Computed values

At the r²SCAN level, a neutral lanthanum-site vacancy in tetragonal LaAgOSe (P4/nmm) (32-atom cell) shows a calculated largest energy gap near the Fermi level of 1.764 eV and a calculated gap between the highest occupied and lowest unoccupied levels of 0.000 eV.
According to r²SCAN0+SOC, a neutral tellurium-site vacancy (site 5 of 6) in monoclinic Cd8SSeTe6 (Cm) (32-atom cell) has a calculated largest energy gap near the Fermi level of 1.888 eV and a calculated gap between the highest occupied and lowest unoccupied levels of 1.888 eV.